Simulation summary

At the HSE06 with spin-orbit coupling where it matters, over all directions level, Lu3Ga5O12 garnet shows a mean electron mass of 0.33 electron masses.
According to r2SCAN, without spin-orbit coupling, over all directions, kesterite Ag2ZnGeS4 in I-4 has a mean electron mass of 0.20 electron masses.